DFT results

compound	case	method	remark	result
clean (0001) surface of β-Si3N4	Cl atom (bonded to Zr) of intact adsorbed ZrCl4, adsorbed at an areal density of 0.67/nm²	r2SCAN+rVV10	the surface is metastable, as it has a lower form	bond length Cl-Zr 2.39 Å; height above the adsorbate-free surface's top heavy atom 3.2 Å
F-covered α-cristobalite SiO2(101) (F coverage = 4.9 nm⁻²)	Cl atom (bonded to Zr; one of 4 alike) of intact adsorbed ZrCl4, adsorbed at an areal density of 0.61/nm²	r2SCAN+rVV10	-	bond length Cl-Zr 2.32 Å; height above the adsorbate-free surface's top heavy atom 4.2 Å
gaseous dichlorobis(cyclopentadienyl)zirconium (ZrCp2Cl2)	Cl atom (bonded to Zr; one of 2 alike), single molecule in vacuum	r2SCAN+rVV10	-	bond length Cl-Zr 2.42 Å